Computed values

crystal  symmetry  system  method  remark  highest zone-center phonon frequency [cm⁻¹]
PdRh2Si2  P4/mbm  -  PBEsol  without LO-TO splitting  460
Ni3Si  Fm-3m  -  PBEsol  without LO-TO splitting  308
Ca2ZnTe2S  Immm  -  WC  without LO-TO splitting  259
YCl  R-3m  -  HSE03  without LO-TO splitting  259
Ca6AgAuAl4  I4/mmm  -  PBEsol  without LO-TO splitting  239
InNb5  P4/mmm  -  PBEsol  without LO-TO splitting  224
Al3CuWNb  R3m  -  r²SCAN  without LO-TO splitting  569
GePTe3  R-3  -1.5% biaxial strain in the (0001) plane  PET-OMAD-S+D3(BJ) (machine-learned potential)  without LO-TO splitting  287
TiNbSi3C5  P3m1  -  PBEsol  without LO-TO splitting  792
Ag2Zn4La  I4/mmm  -  PBEsol  without LO-TO splitting  230
Au3Zr  P6_3/mmc  -  HSE06  without LO-TO splitting  168
α-Bi2SeO5  -  +4.5% (001) biaxial strain, out-of-plane dimension fixed  rVV10  without LO-TO splitting  737